DFT results

compound	case	functional	remark	result
isolated neutral N–Bi atom pair	lowest electronic state found, classical scattering by the repulsive part of the potential, by centre-of-mass energy	scalar-relativistic Hartree-Fock	not checked against measurements	diffusion cross section at 100 eV 3.40 Å²; diffusion cross section at 300 eV 1.98 Å²; diffusion cross section at 1000 eV 0.984 Å²; diffusion cross section at 3000 eV 0.462 Å²
isolated neutral Ga–Os atom pair	lowest electronic state found, classical scattering by the repulsive part of the potential, by centre-of-mass energy	scalar-relativistic Hartree-Fock	not checked against measurements	diffusion cross section at 100 eV 4.61 Å²; diffusion cross section at 300 eV 2.92 Å²; diffusion cross section at 1000 eV 1.66 Å²; diffusion cross section at 3000 eV 0.937 Å²
isolated neutral Ca–Se atom pair	lowest electronic state found, classical scattering by the repulsive part of the potential, by centre-of-mass energy	scalar-relativistic r2SCAN	not checked against measurements	diffusion cross section at 100 eV 4.03 Å²; diffusion cross section at 300 eV 2.37 Å²; diffusion cross section at 1000 eV 1.15 Å²; diffusion cross section at 3000 eV 0.567 Å²
isolated neutral H–Ca atom pair	lowest electronic state found, classical scattering by the repulsive part of the potential, by centre-of-mass energy	scalar-relativistic r2SCAN	not checked against measurements	diffusion cross section at 100 eV 0.831 Å²; diffusion cross section at 300 eV 0.351 Å²; diffusion cross section at 1000 eV 0.102 Å²; diffusion cross section at 3000 eV 0.0267 Å²
an isolated pair of neutral Y and Lu atoms	lowest electronic state found, classical scattering by the repulsive part of the potential, by centre-of-mass energy	scalar-relativistic MP2	not checked against measurements; far from CCSD(T), as second order isn't enough	diffusion cross section at 100 eV 4.92 Å²; diffusion cross section at 300 eV 3.17 Å²; diffusion cross section at 1000 eV 1.81 Å²
an isolated pair of neutral Be and In atoms	lowest electronic state found, classical scattering by the repulsive part of the potential, by centre-of-mass energy	scalar-relativistic Hartree-Fock	not checked against measurements	diffusion cross section at 100 eV 2.44 Å²; diffusion cross section at 300 eV 1.34 Å²; diffusion cross section at 1000 eV 0.581 Å²; diffusion cross section at 3000 eV 0.241 Å²
an isolated pair of neutral Xe and Pt atoms	lowest electronic state found, classical scattering by the repulsive part of the potential, by centre-of-mass energy	scalar-relativistic CCSD(T)	not checked against measurements	diffusion cross section at 100 eV 5.79 Å²; diffusion cross section at 300 eV 3.89 Å²; diffusion cross section at 1000 eV 2.27 Å²; diffusion cross section at 3000 eV 1.27 Å²
isolated neutral S–Ag atom pair	lowest electronic state found, classical scattering by the repulsive part of the potential, by centre-of-mass energy	scalar-relativistic LDA	not checked against measurements	diffusion cross section at 100 eV 3.70 Å²; diffusion cross section at 300 eV 2.33 Å²; diffusion cross section at 1000 eV 1.24 Å²; diffusion cross section at 3000 eV 0.603 Å²
an isolated pair of neutral Ge and Ru atoms	lowest electronic state found, classical scattering by the repulsive part of the potential, by centre-of-mass energy	scalar-relativistic r2SCAN	not checked against measurements	diffusion cross section at 100 eV 4.30 Å²; diffusion cross section at 300 eV 2.74 Å²; diffusion cross section at 1000 eV 1.48 Å²; diffusion cross section at 3000 eV 0.803 Å²
isolated neutral Br–Sn atom pair	lowest electronic state found, classical scattering by the repulsive part of the potential, by centre-of-mass energy	scalar-relativistic MP2	not checked against measurements	diffusion cross section at 100 eV 4.97 Å²; diffusion cross section at 300 eV 3.13 Å²; diffusion cross section at 1000 eV 1.76 Å²; diffusion cross section at 3000 eV 0.913 Å²
isolated neutral N–As atom pair	lowest electronic state found, classical scattering by the repulsive part of the potential, by centre-of-mass energy	scalar-relativistic MP2	not checked against measurements	diffusion cross section at 100 eV 2.39 Å²; diffusion cross section at 300 eV 1.36 Å²
an isolated pair of neutral Hg and Tl atoms	lowest electronic state found, classical scattering by the repulsive part of the potential, by centre-of-mass energy	scalar-relativistic CCSD(T)	not checked against measurements	diffusion cross section at 100 eV 6.33 Å²; diffusion cross section at 300 eV 4.20 Å²